Calculated properties

* R-3m Bi3Se4(0001) on P63mc ZnS(0001)B [4H polytype], fit 2: r2SCAN+rVV10 minimum interfacial distance 3.61 Å, potential step due to the interface dipole -0.0433 eV
* Fm-3m ZrN(100) grown on Pm-3m RbCaF<sub>3</sub>(110), fit 4: r2SCAN+rVV10 (remark: this method failed a lab check: work of separation) work of separation (WoS) 0.853 J m⁻²
* BeCdSn2P4 (I-4, tetragonal): HSE06 with spin-orbit coupling where it matters, at 300 K HSE06 density-of-states hole mass m<sub>dh</sub> 0.47 m0
* P63/mmc Er(10-10) on P63/mmc SrCuAs(11-20), fit 3: r2SCAN+rVV10 minimum interfacial distance 2.63 Å, potential step due to the interface dipole 0.364 eV